Calculated properties

ferroelectric o-phase (Pca21) ZrO2 (001) layer between two grounded Ti-terminated TiN (111) contacts, 8 cation planes thick, rock-salt TiN strained to fit the film, abrupt single-domain model, polarization counted from cubic fluorite, polarized from bottom to top, with one O moved from the film's outermost layer into the electrode at the top interface, one per 80 Å², neutral cell by r2SCAN+rVV10 (remark: not checked against measurements; an electrode reconstructed; the defect may be spread over several sites) -> electrons transferred from defect to bottom-electrode atoms (Bader) 0.04, Bader electron transfer from the defect to the top electrode atoms -0.71, Bader charge of the displaced O -1.46 e, penetration depth of the moved O into the electrode, measured from its first metal plane 1.09 Å